DFT results

compound & symmetry & functional & result \\
\hline
Ba2 Ir1 O6 Ru1 & R-3m, #166 & r²SCAN shifted to the HSE06 gap & refractive index at long wavelengths 3.42; electronic permittivity 11.7; refractive index at 589 nm 1.42; birefringence at long wavelengths 0.395; birefringence at 589 nm 1.114; onset of direct absorption at 1 per μm 1.30 eV \\
Ba3 Cu2 Hg1 O10 Sr1 Tl2 & I4mm, #107 & DFT (r2SCAN) & sizes of spin moments (with spin-orbit coupling, Cu) 0.46 μB \\
RbCeMnO4 & Imma & r²SCAN+U & site moments (Ce) 0.07 μB; site moments (Mn) 3.40 μB \\
Sc3WMn8 & P1 & DFT (r2SCAN) & states at Fermi level with spin-orbit coupling 0.77 per eV per atom; cohesive energy with spin-orbit coupling 3.81 eV/atom \\
Ga1 Mg2 P2 Ru5 & P4/mbm, #127 & DFT (r2SCAN) & unscreened plasma energy of free electrons 3.88 eV; least unscreened plasma energy over polarisations 3.15 eV; lowest plasmon 21.08 eV; sunlight absorbed by an opaque piece 49 %; daylight through a 10 nm film 30 %; width of hyperbolic range 0.00 eV \\
Cs1 Cu1 Se3 U1 & Cmcm, #63 & r²SCAN+rVV10 & nearest neighbours (Cu–Se) 2.42 Å; nearest neighbours (U–Se) 2.82 Å; nearest neighbours (Cs–Se) 3.58 Å \\
Ti3Ni4 & R-3 & DFT (r2SCAN) & resistivity times mean free path along worst axis 20.7 ×10⁻¹⁶ Ω m² \\
Cu13Au2 & P-1 & DFT (r2SCAN) & states at Fermi level with spin-orbit coupling 0.28 per eV per atom \\
Al2 Pd8 Sb1 & C2/m, #12 & DFT (r2SCAN) & nearest neighbours (Pd–Al) 2.47 Å; nearest neighbours (Pd–Sb) 2.62 Å \\
CsMoO2(NO3)3 & C2 & DFT (r2SCAN) & elastic constant (C46) -0.1 GPa \\
Ce2 K3 Pu1 Se6 & C2/m, #12 & r²SCAN+rVV10 & mean Bader charge (K) 0.80 e; mean Bader charge (Ce) 1.81 e; mean Bader charge (Pu) 1.75 e; mean Bader charge (Se) -1.30 e \\
C12H24Ca2CoN6O24 & P-1 & r²SCAN+U+rVV10 & mean electron effective mass 49.00 electron masses \\